DFT results

compound; space group; case; theory; WF [eV]
NaPt3B; P6/mmm; (10-10) surface, ending in B over 4 Pt; r2SCAN; 5.5